Calculations on the gas-phase dissociation SiH3(OEt) → SiH3 + OEt with PBE0-D3(BJ)//ωB97X-D3(BJ) (remark: not checked against measurements; a structure keeps a stray imaginary mode) yield an energy required to break the bond at T = 0 K of 4.39 eV.
With ωB97M-V//ωB97X-D3(BJ), we obtain for gas-phase NiHI fragmenting into NiH and atomic iodine (remark: not checked against measurements) an energy required to break the bond at T = 0 K of 2.11 eV.
Calculations on the gas-phase dissociation WO2(NMe2) → WO2 + NMe2 with B2GP-PLYP-D3(BJ)//ωB97X-D3(BJ) (remark: not checked against measurements) yield an energy required to break the bond at T = 0 K of 4.44 eV.
Calculations on the gas-phase dissociation RhMeCl → RhCl + CH3 with ωB97M-V//ωB97X-D3(BJ) (remark: not checked against measurements) yield an energy required to break the bond at T = 0 K of 2.06 eV.
With ωB97M-V//ωB97X-D3(BJ), we obtain for the gas-phase dissociation SiEt → Si + C2H5 (remark: not checked against measurements) an energy required to break the bond at T = 0 K of 2.83 eV.
With ωB97M-V//ωB97X-D3(BJ), we obtain for the gas-phase dissociation GeCl3(SMe) → GeCl2(SMe) + Cl (remark: not checked against measurements) an energy required to break the bond at T = 0 K of 3.79 eV.
Calculations on the gas-phase dissociation YH(OEt)2 → Y(OEt)2 + H with ωB97M-V//ωB97X-D3(BJ) (remark: not checked against measurements) yield an energy required to break the bond at T = 0 K of 3.03 eV.
With r²SCAN-D4//ωB97X-D3(BJ), we obtain for the gas-phase dissociation NiCp(OH) → NiCp + OH (remark: not checked against measurements) an energy required to break the bond at T = 0 K of 4.34 eV.
With CCSD(T)//ωB97X-D3(BJ), we obtain for gas-phase NHCl fragmenting into NH and atomic chlorine (remark: not checked against measurements) an energy required to break the bond at T = 0 K of 2.57 eV.
Calculations on the gas-phase dissociation SiEt4 → SiEt3 + C2H5 with PBE0-D3(BJ)//ωB97X-D3(BJ) (remark: not checked against measurements) yield an energy required to break the bond at T = 0 K of 3.58 eV.
Calculations on vapor-phase MnBr(CO)3 splitting into neutral MnBr(CO)2 and CO fragments with B2GP-PLYP-D3(BJ)//ωB97X-D3(BJ) (remark: not checked against measurements; spin-contaminated) yield an energy required to break the bond at T = 0 K of 1.76 eV.
Calculations on the gas-phase dissociation SiCl(NH2)2 → Si(NH2)2 + Cl with B2GP-PLYP-D3(BJ)//ωB97X-D3(BJ) (remark: not checked against measurements) yield an energy required to break the bond at T = 0 K of 2.75 eV.
Calculations on the gas-phase dissociation SiH3(iPr) → SiH2(iPr) + H with r²SCAN-D4//ωB97X-D3(BJ) (remark: not checked against measurements) yield an energy required to break the bond at T = 0 K of 3.73 eV.
Calculations on bond scission in a free Mg(O2CH) molecule yielding Mg and O2CH with CCSD(T)//ωB97X-D3(BJ) (remark: not checked against measurements) yield an energy required to break the bond at T = 0 K of 3.84 eV.
Calculations on gas-phase PbOCl fragmenting into PbCl and atomic oxygen with r²SCAN-D4//ωB97X-D3(BJ) (remark: not checked against measurements) yield an energy required to break the bond at T = 0 K of 2.85 eV.
With ωB97M-V//ωB97X-D3(BJ), we obtain for the gas-phase dissociation In(SiMe3)Cl2 → In(SiMe3)Cl + Cl (remark: not checked against measurements) an energy required to break the bond at T = 0 K of 4.01 eV.
Calculations on the gas-phase dissociation TaCl4(NEtMe) → TaCl4 + NEtMe with PBE0-D3(BJ)//ωB97X-D3(BJ) (remark: not checked against measurements) yield an energy required to break the bond at T = 0 K of 3.18 eV.
With ωB97M-V//ωB97X-D3(BJ), we obtain for the gas-phase dissociation HfCpH3 → HfH3 + Cp (remark: not checked against measurements) an energy required to break the bond at T = 0 K of 4.99 eV.
Calculations on vapor-phase RuCl2(CO)2 splitting into neutral RuCl2(CO) and CO fragments with CCSD(T)//ωB97X-D3(BJ) (remark: not checked against measurements) yield an energy required to break the bond at T = 0 K of 1.60 eV.
With B2GP-PLYP-D3(BJ)//ωB97X-D3(BJ), we obtain for the gas-phase dissociation Ru(EtCp)Et(CO) → Ru(EtCp)Et + CO (remark: not checked against measurements) an energy required to break the bond at T = 0 K of 2.45 eV.
With PBE0-D3(BJ)//ωB97X-D3(BJ), we obtain for the gas-phase dissociation SiS2 → SiS + S (remark: not checked against measurements) an energy required to break the bond at T = 0 K of 3.56 eV.
Calculations on vapor-phase Mg(O2CH)2 splitting into neutral Mg(O2CH) and O2CH fragments with r²SCAN-D4//ωB97X-D3(BJ) (remark: not checked against measurements) yield an energy required to break the bond at T = 0 K of 5.27 eV.
Calculations on the gas-phase dissociation InMe2Ph → InMePh + CH3 with PBE0-D3(BJ)//ωB97X-D3(BJ) (remark: not checked against measurements) yield an energy required to break the bond at T = 0 K of 2.64 eV.
With PBE0-D3(BJ)//ωB97X-D3(BJ), we obtain for the gas-phase dissociation SnMeBr2 → SnMeBr + Br (remark: not checked against measurements) an energy required to break the bond at T = 0 K of 2.11 eV.